Simulation summary

With LDA, we obtain for the ZrAg₂ (100) surface (I4/mmm, tetragonal) (7.0 Å thick film) (remark: doubtful: it includes the strain energy of another functional's geometry) a surface energy σ of 2.10 J/m^2. Calculations on the (110) surface of Hf2ZrNi (P4/mmm) (8.9 Å film) with r2SCAN+rVV10 yield a surface energy σ of 1.96 J/m^2. Calculations on the CaMgLa₂ (110) surface (P4mm, tetragonal) (13.0 Å thick film) with vdW-DF-cx (remark: doubtful: it includes the strain energy of another functional's geometry) yield a surface energy σ of 0.81 J/m^2. With HSE, we obtain for the Hf₃SiC (110) surface (Cmcm, orthorhombic) (9.7 Å thick film) (remark: doubtful: it includes the strain energy of another functional's geometry) a surface energy σ of 2.59 J/m^2. With GGA-PBEsol, we obtain for the ordered Ga₀.₇₅Al₀.₂₅P₀.₂₅Sb₀.₇₅ (11-20) surface (P3m1, trigonal) (10.5 Å thick film) a surface energy σ of 0.47 J/m^2. Calculations on the tetragonal Sr₂CoOsO₆ (100) surface (11.0 Å thick film) with r2SCAN+rVV10 (remark: doubtful: it includes the strain energy of another functional's geometry) yield a surface energy σ of 1.38 J/m^2. Calculations on the ScNbB₃ (001) surface (Cmcm, orthorhombic) (7.8 Å thick film) with HSE (remark: doubtful: it includes the strain energy of another functional's geometry) yield a surface energy σ of 3.50 J/m^2. Calculations on the PtGeS (100) surface (Pca2₁, orthorhombic) (11.7 Å thick film) with GGA-PBEsol yield a surface energy σ of 1.31 J/m^2. Calculations on the ordered Ga₀.₅Al₀.₅Sb (110) surface (I-42d, tetragonal) (4.3 Å thick film) with PET-OMAD-S+D3(BJ) (machine-learned potential) yield a surface energy σ of 0.73 J/m^2. Calculations on the BaIrP (001) surface (Cmce, orthorhombic) (11.5 Å thick film) with PET-MAD-S 1.6 (machine-learned potential) yield a surface energy σ of 1.34 J/m^2. Calculations on the CsNaZnS₂ (100) surface (C2/c, monoclinic) (10.0 Å thick film) with LDA (remark: doubtful: it includes the strain energy of another functional's geometry) yield a surface energy σ of 0.53 J/m^2. With PBEsol+D3, we obtain for the CsAuTeSe₂ (001) surface (C2/c, monoclinic) (3.6 Å thick film) (remark: doubtful: it includes the strain energy of another functional's geometry) a surface energy σ of 0.27 J/m^2.